Computed values

Calculations on cubic Co₂MnGa(110) deposited on cubic Fe(110) with r2SCAN+rVV10 yield an interfacial work of separation of 5.26 J/m², a shortest interatomic distance across the interface of 2.38 Å and a work function difference (film minus the substrate) of -0.26 eV.